Computed values

- RbLiZnSe<sub>2</sub> in P3m1, trigonal: r²SCAN+rVV10 rate of energy dissipation of a hot electron by POP scattering 1.333 eV/ps, mean time between polar phonon emissions by a hot electron 13.6 fs, eff. mass of a hot conduction-band electron 0.213 m_e, Fröhlich cooling rate of a hot hole 3.496 eV/ps, hot-hole mean free time for polar phonon emission 5.1 fs, effective mass of hot holes 1.547 m_e
- Na<sub>2</sub>ZnSe<sub>2</sub> in Ibam, orthorhombic: r²SCAN+rVV10 rate of energy dissipation of a hot electron by POP scattering 1.632 eV/ps, mean time between polar phonon emissions by a hot electron 10.6 fs, eff. mass of a hot conduction-band electron 0.230 m_e, Pekar factor 1/ε<sub>∞</sub> − 1/ε_0 for hot-carrier cooling 0.1181
- hexagonal antiperovskite Ba<sub>3</sub>SbN: r²SCAN+rVV10 rate of energy dissipation of a hot electron by POP scattering 2.568 eV/ps, mean time between polar phonon emissions by a hot electron 9.6 fs, eff. mass of a hot conduction-band electron 0.514 m_e, Fröhlich cooling rate of a hot hole 2.195 eV/ps, hot-hole mean free time for polar phonon emission 11.1 fs, effective mass of hot holes 0.429 m_e
- brucite-type Zn(OH)<sub>2</sub>: r²SCAN rate of energy dissipation of a hot electron by POP scattering 16.279 eV/ps, mean time between polar phonon emissions by a hot electron 4.0 fs, eff. mass of a hot conduction-band electron 0.375 m_e, Pekar factor 1/ε<sub>∞</sub> − 1/ε_0 for hot-carrier cooling 0.1955
- AgRhS<sub>2</sub> in R-3m, rhombohedral: r²SCAN rate of energy dissipation of a hot electron by POP scattering 0.05 eV/ps, mean time between polar phonon emissions by a hot electron 602.1 fs, eff. mass of a hot conduction-band electron 0.336 m_e, Pekar factor 1/ε<sub>∞</sub> − 1/ε_0 for hot-carrier cooling 0.0016
- Cd2O(OH)2 in P-3m1: r²SCAN rate of energy dissipation of a hot electron by POP scattering 7.711 eV/ps, mean time between polar phonon emissions by a hot electron 6.3 fs, eff. mass of a hot conduction-band electron 0.281 m_e, Pekar factor 1/ε<sub>∞</sub> − 1/ε_0 for hot-carrier cooling 0.1525
- Li<sub>2</sub>CdSe<sub>2</sub> in P3m1, trigonal: r²SCAN+rVV10 rate of energy dissipation of a hot electron by POP scattering 2.039 eV/ps, mean time between polar phonon emissions by a hot electron 11.8 fs, eff. mass of a hot conduction-band electron 0.186 m_e, Fröhlich cooling rate of a hot hole 4.891 eV/ps, hot-hole mean free time for polar phonon emission 5.0 fs, effective mass of hot holes 1.065 m_e
- RbCuPdTe<sub>5</sub> in P2<sub>1</sub>/m, monoclinic: r²SCAN rate of energy dissipation of a hot electron by POP scattering 0.240 eV/ps, eff. mass of a hot conduction-band electron 1.091 m_e, Pekar factor 1/ε<sub>∞</sub> − 1/ε_0 for hot-carrier cooling 0.0306
- zincblende ZnSe: r²SCAN+rVV10 rate of energy dissipation of a hot electron by POP scattering 0.678 eV/ps, mean time between polar phonon emissions by a hot electron 31.9 fs, eff. mass of a hot conduction-band electron 0.143 m_e, Fröhlich cooling rate of a hot hole 1.459 eV/ps, hot-hole mean free time for polar phonon emission 14.8 fs, effective mass of hot holes 0.723 m_e
- KGeAs in P3m1, trigonal: r²SCAN+rVV10 rate of energy dissipation of a hot electron by POP scattering 0.154 eV/ps, mean time between polar phonon emissions by a hot electron 71.6 fs, eff. mass of a hot conduction-band electron 0.128 m_e, Fröhlich cooling rate of a hot hole 0.298 eV/ps, hot-hole mean free time for polar phonon emission 37.0 fs, effective mass of hot holes 0.452 m_e